First-principles data

1. antipolar orthorhombic (Pbca) HfO2 with Sr on 3.12% of the cation sites and Mo on 3.12% of the cation sites, stress-free, one quasi-random Hf30SrMoO64 cell: r2SCAN+rVV10 effective coordination number of Sr 6.8, mean bond length of strontium atoms 2.384 Å, effective coordination number of Hf 6.8, mean bond length of hafnium atoms 2.133 Å, effective coordination number of Mo 6.3, mean bond length of molybdenum atoms 1.975 Å